Computed values

| Crystal | Case | Method | Remark | Result |
|---|---|---|---|---|
| amorphous SiO2 with 4.1 OH per nm² | reaction O-H* + MoO2Cl2 → O-MoO2Cl* + HCl at a full inhibitor layer of (dimethylamino)dimethyl(3,3,3-trifluoropropyl)silane (bound by SiMe2(C2H4CF3)(NMe2) + H* → SiC5H10F3* + C2H7N; 2.1 per nm²), 1.45 nm² cell, gas at 10 Pa | transition-state theory on ωB97M-V//r2SCAN+rVV10 | not checked against measurements; an unconfirmed saddle; one patch of a glass that a learned potential made; the slab has a lower form; with estimated vibrations | Arrhenius parameter E_a for the rate constant from the adsorbed state at 400 °C 0.75 eV; base-10 logarithm of the unimolecular rate constant from the adsorbed state in s⁻¹ at 400 °C 6.0; lg(k_rev/s⁻¹), T = 400 °C 11.3; log10 of the reactive sticking probability at 400 °C -7.5 |
| pristine Cu(111) | reaction Ru(acac)2(CO)2 → Ru(acac)(CO)2* + acac* (Ru(acac)2(CO)2 = bis(acetylacetonato)dicarbonylruthenium), 1.48 nm² surface unit cell | RPBE//r2SCAN+rVV10 | r2SCAN+rVV10 missed its lab check on barriers; a higher saddle may lie on the way; the adsorbed molecule has a nearly broken bond | E_a from the adsorbed state 0.26 eV |